Within MS2, CuAlNF [#156] is found to have a calculated smallest direct gap of 1.550 eV.
Within HSE06 hybrid DFT, HfZr2S3Se3 [#156] (uniaxially strained by -4.5% along [11-20]) is found to have a calculated smallest direct gap of 1.533 eV.
Within DFT (PBE), KBiF6 [#132] is found to have a calculated smallest direct gap of 3.039 eV.
In experiments on SnTe (Fm-3m), the band gap is 0.3 eV (NaCl type). rock-salt SnTe [Fm-3m] was studied in r2SCAN meta-GGA (remark: doubtful: the gap is so narrow that the bands may be crossed or inverted), where its calculated smallest direct gap equals 0.119 eV.